Simulation summary

Interstitial Mg in rutile GeO2 [P42/mnm] was studied in DD-RSH-CAM, where its distance from the Mg atom to its nearest neighbour, O (charge +2) equals 1.82 Å.
Within DFT (r2SCAN), Mg incorporated on the Si sublattice in sinoite (Si2ON2) (remark: this charge state isn't settled) is found to have a distance from the Mg atom to its nearest neighbour, O (charge -1) of 1.82 Å and a displacement of the Mg atom from the lattice site (charge -1) of 0.26 Å.
Interstitial Mg in HfO2 [P42/nmc] was studied in DD-RSH-CAM (remark: this charge state isn't settled), where its distance from the Mg atom to its nearest neighbour, O (charge +2) equals 1.98 Å and its distance from the Mg atom to its nearest neighbour, O (charge 0) equals 1.95 Å.
Within DFT (r2SCAN), Mg on Y's site in YAG (Y3Al5O12) [Ia-3d] is found to have a distance from the Mg atom to its nearest neighbour, O (charge +1) of 2.15 Å, a displacement of the Mg atom from the lattice site (charge +1) of 0.39 Å, a distance from the Mg atom to its nearest neighbour, O (charge 0) of 2.08 Å and a displacement of the Mg atom from the lattice site (charge 0) of 0.47 Å.